{"compound": "C16H20Co3N14O12", "space_group": "P-1, triclinic", "method": "r2SCAN+rVV10", "dE_g/dP [meV/GPa]": 26.2, "calculated dE_g/d ln V [eV]": -0.58, "calculated change in the smallest direct energy gap per unit volumetric strain [eV]": -0.61, "d ln μ/d ln V of the magnetic moment μ": 0.00, "modulus of hydrostatic compression [GPa]": 22.0}
{"compound": "Y2ZnTe", "space_group": "Cmcm", "method": "r2SCAN+rVV10", "resistivity × MFP, worst axis [×10⁻¹⁶ Ω m²]": 49.8, "degree of spin polarization of the current [%]": 12}
{"compound": "barium nickel sulfide BaNiS2", "space_group": "P4/nmm, tetragonal", "method": "r2SCAN", "average partial charge on barium by Bader partitioning [e]": 1.48, "average partial charge on nickel by Bader partitioning [e]": 0.68, "average partial charge on sulfur by Bader partitioning [e]": -1.08}
{"compound": "SrCaCuGe2Si", "space_group": "Fmmm, orthorhombic", "method": "r2SCAN", "abs(CQ) for Ca [MHz]": 0.238, "highest-frequency Ca NQR line [MHz]": 0.048, "zz component of the Cu electric-field-gradient tensor in its principal axis system [×10²¹ V/m²]": 4.91, "η of the EFG at Cu": 0.26, "abs(CQ) for Cu [MHz]": 26.1, "highest-frequency Cu NQR line [MHz]": 13.2}
{"compound": "Ba-Cu-Bi compound BaCuBi", "space_group": "P63/mmc, hexagonal", "method": "r2SCAN+rVV10", "Ba 5d contribution to N(EF) in states per eV per Ba atom": 0.075, "Cu 3d contribution to N(EF) in states per eV per Cu atom": 0.003, "Bi 6s contribution to N(EF) in states per eV per Bi atom": 0.00, "Bi 6p contribution to N(EF) in states per eV per Bi atom": 0.013}
{"compound": "Ba3Au4Ga4", "space_group": "Immm", "method": "r2SCAN", "Im ε_inter at ħω = 0.5 eV": 65, "Im ε_inter at ħω = 0.75 eV": 52, "Im ε_inter at ħω = 1 eV": 35, "Im ε_inter at ħω = 1.25 eV": 30, "Im ε_inter at ħω = 1.5 eV": 22, "Im ε_inter at ħω = 2 eV": 12}
{"compound": "radium strontium magnesium antimonide RaSrMgSb2", "space_group": "Cmc21, orthorhombic", "method": "r2SCAN+rVV10", "zz component of the Mg electric-field-gradient tensor in its principal axis system [×10²¹ V/m²]": -0.74, "η of the EFG at Mg": 0.93, "abs(CQ) for Mg [MHz]": 3.57, "highest-frequency Mg NQR line [MHz]": 0.954}
{"compound": "neodymium silver silicide NdAg2Si2", "space_group": "I4/mmm, tetragonal", "method": "r2SCAN", "Im ε_inter at ħω = 0.5 eV": 23, "Im ε_inter at ħω = 0.75 eV": 30, "Im ε_inter at ħω = 1 eV": 25, "Im ε_inter at ħω = 1.25 eV": 21, "Im ε_inter at ħω = 1.5 eV": 21, "Im ε_inter at ħω = 2 eV": 14}
{"compound": "Sc-Ni-Pt-Cu compound Sc4Ni2PtCu", "space_group": "R-3m, rhombohedral", "method": "r2SCAN", "Im ε_inter at ħω = 3 eV": 7.6, "Im ε_inter at ħω = 5 eV": 9.5}
{"compound": "TaBr4F6", "space_group": "P21/c, monoclinic", "method": "r2SCAN+rVV10", "E_f [eV/atom]": -2.04}
{"compound": "cesium thallium aluminum chloride CsTlAl2Cl8", "space_group": "R-3, rhombohedral", "method": "r2SCAN+rVV10", "electron effective mass in the ab plane [m₀]": 0.63, "electron effective mass along c [m₀]": 0.93}
{"compound": "cesium plutonium gold antimonide CsPuAu2Sb2", "space_group": "P-3m1, trigonal", "method": "r2SCAN+rVV10", "magnetic moment [Bohr magnetons per atom]": 0.00}
{"compound": "Sr6Ca2CoFe7O24", "space_group": "Cmm2, orthorhombic", "method": "r2SCAN+U", "Sr 4d contribution to N(EF) in states per eV per Sr atom": 0.002, "Ca 3d contribution to N(EF) in states per eV per Ca atom": 0.001, "Co 3d contribution to N(EF) in states per eV per Co atom": 0.10, "Fe 3d contribution to N(EF) in states per eV per Fe atom": 0.11, "O 2p contribution to N(EF) in states per eV per O atom": 0.12}
{"compound": "Sc2Ru5ZnB2", "space_group": "P4/mbm", "method": "r2SCAN", "zz component of the Sc electric-field-gradient tensor in its principal axis system [×10²¹ V/m²]": 2.44, "η of the EFG at Sc": 0.87, "abs(CQ) for Sc [MHz]": 13.0, "highest-frequency Sc NQR line [MHz]": 2.55, "zz component of the Zn electric-field-gradient tensor in its principal axis system [×10²¹ V/m²]": 0.64, "η of the EFG at Zn": 0.00}
{"compound": "Sc-Pt-Cu compound Sc8PtCu2", "space_group": "C2/m, monoclinic", "method": "r2SCAN", "average Bader volume of Sc [Å³]": 14.5, "average Bader volume of Pt [Å³]": 41.7, "average Bader volume of Cu [Å³]": 33.9}
{"compound": "Zn-Al compound Zn7Al3", "space_group": "C2/m, monoclinic", "method": "r2SCAN", "wavelength of the dip in reflectivity [nm]": 560, "reflectivity at the dip [%]": 71}